Ni(111) coating on SnO2(100) (rutile type) / r²SCAN+rVV10 with HSE06 band edges / n-type Schottky barrier: -0.10 eV
amorphous Si0.7Er0.3O1.85 on 4H-SiC / dielectric-dependent PBE0 (remark: a learned potential made the glass; 4f levels left out) / calculated dielectric film band gap (Eg): 7.895 eV
Lu3Si5/β-Ga2O3(001) Schottky contact / r²SCAN with HSE06 band edges (remark: this method failed its lab check) / n-type Schottky barrier: -0.30 eV / p-type Schottky barrier: 4.49 eV
YSb(100) (Fm-3m)/AlSb(100) (F-43m) contact / r²SCAN+rVV10 with HSE06 band edges (remark: this method failed a lab check: a barrier's change between two metals on one substrate) / n-type Schottky barrier: 1.47 eV / p-type Schottky barrier: 0.08 eV
Ba2MgWO6(100) (Fm-3m) with a BN(100) (F-43m) overlayer / r²SCAN+rVV10 with HSE06 band edges / valence band discontinuity ΔEv (positive if higher in BN): 2.05 eV / conduction band discontinuity ΔEc (positive if higher in BN): 3.55 eV
La2GeI2(0001) (R-3m) with a Ga2AsP(100) (P-4m2) [zincblende (110)] overlayer / r²SCAN+rVV10 with HSE06 band edges / valence band discontinuity ΔEv (positive if higher in Ga2AsP): -0.04 eV / conduction band discontinuity ΔEc (positive if higher in Ga2AsP): 1.09 eV
film of TaC(100) (Fm-3m) on TiAlN2(001) (P4/mmm) [rock salt (100)] / r²SCAN+rVV10 / work of separation: 2.03 J/m² / d_min (film–substrate): 2.11 Å / junction contact potential: 2.17 eV
NbSi2/ZnS(001) Schottky contact / r²SCAN / interface energy E_int: 1.24 J/m²
NiSi2/Si(110) Schottky contact, with segregated As / r²SCAN with HSE06 band edges (remark: this method failed its lab check) / n-type Schottky barrier: 0.25 eV / p-type Schottky barrier: 0.87 eV
film of NdB6(111) (Pm-3m) on LaOF(100) (P4/nmm) / r²SCAN+rVV10 (remark: this method failed a lab check: work of separation) / work of separation: 0.76 J/m²
K(110) coating on VB(111) (CrB type) / r²SCAN+rVV10 / work of separation: 1.19 J/m² / work of adhesion Wad (at most 2γ_metal): 0.26 J/m² / angle of contact: 0 ° / film–substrate separation: 2.44 Å
film of HfZrO4(101) (P-1) [baddeleyite (-101)] on CaMg2N2(10-11) (P-3m1) / r²SCAN+rVV10 / work of separation: 1.64 J/m² / d_min (film–substrate): 2.00 Å / interfacial dipole: 0.51 eV
Si(111)/ZrSi(001) heterointerface with Ga atoms occupying Si sites, areal density 1.95 × 10¹⁴ cm⁻² / HSE (remark: an idealized interface; the same calculation in r2SCAN failed its lab check) / Schottky barrier height for electrons: 0.76 eV / p-type SBH: 0.39 eV
Pnma GeS(001) on P2/c ScTaO4(010) / r²SCAN+rVV10 with HSE06 band edges / valence band discontinuity ΔEv (positive if higher in GeS): 2.82 eV / conduction band discontinuity ΔEc (positive if higher in GeS): -1.28 eV
film of YAg(111) (Pm-3m) on Bi2Te3(0001) (R-3m) / r²SCAN+rVV10 (remark: this method failed a lab check: work of separation) / work of separation: 2.30 J/m²
monolayer PtTe2 on Ti3C2Cl2 / r²SCAN+rVV10 / work per unit area to rigidly separate the interface: 0.236 J/m² / vertical separation dz at the interface: 3.599 Å / work function Φ of the contact: 4.529 eV / change in vacuum level upon adsorption of the 2D material: 0.108 eV